First-principles data

r2SCAN+rVV10 run on polar orthorhombic (Pca21) ZrO₂ with La on 12.5% of the cation sites and Ta on 12.5% of the cation sites, unstressed, disorder represented by a single Zr₂₄La₄Ta₄O₆₄ quasirandom cell (remark: the polar phase is strongly distorted) finished: effective coordination number of La = 7.2, mean bond length of La = 2.401 Å, effective coordination number of Zr = 6.3, mean bond length of Zr = 2.142 Å, effective coordination number of Ta = 5.5, mean bond length of Ta = 1.980 Å
r2SCAN+rVV10 run on anatase cell of 16 TiO₂ units in which lanthanum replaces 2 of the titanium atoms and 1 oxygen atom is missing, lowest-energy config. found, stress σ = 0, s.g. P1 (remark: not checked against measurements; the anatase cell is partly reconstructed; functionals give different space groups) finished: effective coordination number of La = 5.7, largest displacement of La from its ideal site = 1.59 Å, largest displacement of O from its ideal site = 1.20 Å
r2SCAN+rVV10 run on tetragonal (P42/nmc) Hf0.5Zr0.5O2 with La on 3.12% of the cation sites and Ta on 3.12% of the cation sites, stress-free, one quasi-random Hf15Zr15LaTaO64 cell finished: effective coordination number of La = 7.8, mean bond length of La = 2.395 Å, effective coordination number of Hf = 6.5, mean bond length of Hf = 2.136 Å, effective coordination number of Zr = 6.6, mean bond length of Zr = 2.151 Å
r2SCAN+rVV10 run on dual cation-doped m-ZrO₂ (P21/c) with La on 3.12% and Al on 3.12% of cation sites and charge-compensating vacancies on 1.56% of O sites, unstressed, disorder represented by a single Zr₃₀LaAlO₆₃ quasirandom cell finished: effective coordination number of La = 5.9, mean bond length of La = 2.367 Å, effective coordination number of Zr = 6.6, mean bond length of Zr = 2.137 Å, effective coordination number of Al = 5.5, mean bond length of Al = 1.963 Å
r2SCAN+rVV10 run on HfO₂:La,Ta (3.12 and 3.12 cat%, respectively) in the monoclinic P21/c phase, unstressed, disorder represented by a single Hf₃₀LaTaO₆₄ quasirandom cell finished: effective coordination number of La = 6.7, mean bond length of La = 2.346 Å, effective coordination number of Hf = 6.7, mean bond length of Hf = 2.128 Å, effective coordination number of Ta = 6.6, mean bond length of Ta = 2.046 Å
r2SCAN+rVV10 run on dual cation-doped m-Hf₀.₅Zr₀.₅O₂ (P21/c) with La on 6.25% and Ce on 3.12% of cation sites and charge-compensating vacancies on 1.56% of O sites, unstressed, disorder represented by a single Zr₁₅Hf₁₄La₂CeO₆₃ quasirandom cell finished: effective coordination number of La = 6.7, mean bond length of La = 2.383 Å, effective coordination number of Hf = 6.6, mean bond length of Hf = 2.129 Å, effective coordination number of Zr = 6.6, mean bond length of Zr = 2.142 Å
r2SCAN+rVV10 run on polar orthorhombic (Pca21) ZrO2 with La on 6.25% of the cation sites and Ta on 6.25% of the cation sites, (001) film at -2% biaxial strain, one quasi-random Zr28La2Ta2O64 cell finished: effective coordination number of La = 6.8, mean bond length of La = 2.356 Å, effective coordination number of Zr = 6.7, mean bond length of Zr = 2.133 Å, effective coordination number of Ta = 6.6, mean bond length of Ta = 2.036 Å
r2SCAN+rVV10 run on polar orthorhombic Hf₀.₅Zr₀.₅O₂ (space group 29) with cation-site La at 6.25% and compensating O vacancies on 1.56% of the O sublattice, (111) thin film under +3% biaxial strain, one quasirandom Hf₁₅Zr₁₅La₂O₆₃ supercell finished: effective coordination number of La = 6.6, mean bond length of La = 2.420 Å, effective coordination number of Hf = 6.5, mean bond length of Hf = 2.141 Å, effective coordination number of Zr = 6.2, mean bond length of Zr = 2.144 Å
r2SCAN+rVV10 run on antipolar orthorhombic (Pbca) ZrO2 with La on 12.5% of the cation sites and compensating vacancies on 3.12% of the O sites, with the dopants filling adjacent cation planes in turn, normal to the polar phase's b axis, stress-free, Zr28La4O62 cell finished: effective coordination number of La = 6.8, mean bond length of La = 2.402 Å, effective coordination number of Zr = 6.6, mean bond length of Zr = 2.147 Å, effective coordination number of O = 3.3, mean bond length of O = 2.159 Å
r2SCAN+rVV10 run on dual cation-doped m-ZrO₂ (P21/c) with La on 6.25% and Ti on 3.12% of cation sites and charge-compensating vacancies on 1.56% of O sites, unstressed, disorder represented by a single Zr₂₉La₂TiO₆₃ quasirandom cell finished: effective coordination number of La = 6.7, mean bond length of La = 2.375 Å, effective coordination number of Zr = 6.6, mean bond length of Zr = 2.142 Å, effective coordination number of Ti = 5.2, mean bond length of Ti = 1.964 Å
r2SCAN+rVV10 run on tetragonal (P42/nmc) Hf0.5Zr0.5O2 with La on 3.12% of the cation sites and F on 1.56% of the anion sites, stress-free, one quasi-random Zr16Hf15LaO63F cell finished: effective coordination number of La = 7.8, mean bond length of La = 2.404 Å, effective coordination number of Hf = 6.6, mean bond length of Hf = 2.137 Å, effective coordination number of Zr = 6.6, mean bond length of Zr = 2.150 Å
r2SCAN+rVV10 run on La,F-codoped t-HfO₂ (P42/nmc) with 6.25% La on the cation sublattice and 3.12% F on the anion sublattice, unstressed, disorder represented by a single Hf₃₀La₂O₆₂F₂ quasirandom cell (remark: the tetragonal cell is distorted, and is tetragonal only on average) finished: effective coordination number of La = 7.8, mean bond length of La = 2.420 Å, effective coordination number of Hf = 6.6, mean bond length of Hf = 2.135 Å, effective coordination number of O = 3.3, mean bond length of O = 2.144 Å
r2SCAN+rVV10 run on Pca2_1 ZrO₂:(La,Gd) with 6.25% La and 6.25% Gd on the cation sublattice and 3.12% charge-compensating V_O on the O sublattice, unstressed, disorder represented by a single Zr₂₈La₂Gd₂O₆₂ quasirandom cell (remark: the polar phase is strongly distorted) finished: effective coordination number of La = 6.9, mean bond length of La = 2.416 Å, effective coordination number of Zr = 6.5, mean bond length of Zr = 2.141 Å, effective coordination number of Gd = 7.0, mean bond length of Gd = 2.330 Å
r2SCAN+rVV10 run on polar orthorhombic (Pca21) ZrO₂ with La on 6.25% of the cation sites and Mo on 3.12% of the cation sites, unstressed, disorder represented by a single Zr₂₉La₂MoO₆₄ quasirandom cell finished: effective coordination number of La = 6.8, mean bond length of La = 2.378 Å, effective coordination number of Zr = 6.6, mean bond length of Zr = 2.146 Å, effective coordination number of Mo = 5.4, mean bond length of Mo = 1.929 Å
r2SCAN+rVV10 run on polar orthorhombic ZrO₂ (space group 29) with cation-site La at 6.25% and compensating O vacancies on 1.56% of the O sublattice, (111) thin film under -1% biaxial strain, one quasirandom Zr₃₀La₂O₆₃ supercell finished: effective coordination number of La = 6.6, mean bond length of La = 2.389 Å, effective coordination number of Zr = 6.6, mean bond length of Zr = 2.138 Å, effective coordination number of O = 3.3, mean bond length of O = 2.143 Å
r2SCAN+rVV10 run on La/Ga co-doped Hf₀.₅Zr₀.₅O₂ (6.25/6.25 cat.%, antipolar o-phase, Pbca) with 3.12% of its O sites vacant for charge balance, unstressed, disorder represented by a single Hf₁₄Zr₁₄La₂Ga₂O₆₂ quasirandom cell finished: effective coordination number of La = 6.8, mean bond length of La = 2.412 Å, effective coordination number of Hf = 6.6, mean bond length of Hf = 2.126 Å, effective coordination number of Zr = 6.5, mean bond length of Zr = 2.140 Å
r2SCAN+rVV10 run on dual cation-doped m-HfO₂ (P21/c) with La on 12.5% and Ce on 6.25% of cation sites and charge-compensating vacancies on 3.12% of O sites, unstressed, disorder represented by a single Hf₂₆La₄Ce₂O₆₂ quasirandom cell finished: effective coordination number of La = 6.5, mean bond length of La = 2.397 Å, effective coordination number of Hf = 6.4, mean bond length of Hf = 2.123 Å, effective coordination number of Ce = 6.6, mean bond length of Ce = 2.274 Å
r2SCAN+rVV10 run on Pca2_1 Hf₀.₅Zr₀.₅O₂:(La,Ti) with 12.5% La and 6.25% Ti on the cation sublattice and 3.12% charge-compensating V_O on the O sublattice, unstressed, disorder represented by a single Hf₁₃Zr₁₃La₄Ti₂O₆₂ quasirandom cell finished: effective coordination number of La = 6.9, mean bond length of La = 2.415 Å, effective coordination number of Hf = 6.6, mean bond length of Hf = 2.130 Å, effective coordination number of Zr = 6.2, mean bond length of Zr = 2.133 Å
r2SCAN+rVV10 run on Pca2_1 Hf₀.₅Zr₀.₅O₂:(La,Si) with 12.5% La and 6.25% Si on the cation sublattice and 3.12% charge-compensating V_O on the O sublattice, unstressed, disorder represented by a single Hf₁₃Zr₁₃La₄Si₂O₆₂ quasirandom cell finished: effective coordination number of La = 7.3, mean bond length of La = 2.445 Å, effective coordination number of Hf = 6.2, mean bond length of Hf = 2.108 Å, effective coordination number of Zr = 6.2, mean bond length of Zr = 2.132 Å
r2SCAN+rVV10 run on Pca2_1 HfO₂:(La,Ti) with 12.5% La and 6.25% Ti on the cation sublattice and 3.12% charge-compensating V_O on the O sublattice, unstressed, disorder represented by a single Hf₂₆La₄Ti₂O₆₂ quasirandom cell (remark: the polar phase is strongly distorted) finished: effective coordination number of La = 6.6, mean bond length of La = 2.411 Å, effective coordination number of Hf = 6.3, mean bond length of Hf = 2.118 Å, effective coordination number of Ti = 5.4, mean bond length of Ti = 1.961 Å
r2SCAN+rVV10 run on La/Ce co-doped Hf₀.₅Zr₀.₅O₂ (12.5/6.25 cat.%, antipolar o-phase, Pbca) with 3.12% of its O sites vacant for charge balance, unstressed, disorder represented by a single Hf₁₃Zr₁₃La₄Ce₂O₆₂ quasirandom cell (remark: the antipolar phase is strongly distorted) finished: effective coordination number of La = 7.0, mean bond length of La = 2.418 Å, effective coordination number of Hf = 6.6, mean bond length of Hf = 2.134 Å, effective coordination number of Zr = 6.6, mean bond length of Zr = 2.150 Å
r2SCAN+rVV10 run on Pca2_1 ZrO₂:(La,Si) with 6.25% La and 3.12% Si on the cation sublattice and 1.56% charge-compensating V_O on the O sublattice, unstressed, disorder represented by a single Zr₂₉La₂SiO₆₃ quasirandom cell finished: effective coordination number of La = 7.0, mean bond length of La = 2.396 Å, effective coordination number of Zr = 6.4, mean bond length of Zr = 2.139 Å, effective coordination number of Si = 4.0, mean bond length of Si = 1.679 Å
r2SCAN+rVV10 run on tetragonal (P42/nmc) HfO2 with La on 3.12% of the cation sites and F on 1.56% of the anion sites, stress-free, one quasi-random Hf31LaO63F cell (remark: the tetragonal cell is distorted, and is tetragonal only on average) finished: effective coordination number of La = 7.7, mean bond length of La = 2.408 Å, effective coordination number of Hf = 6.5, mean bond length of Hf = 2.133 Å, effective coordination number of O = 3.3, mean bond length of O = 2.138 Å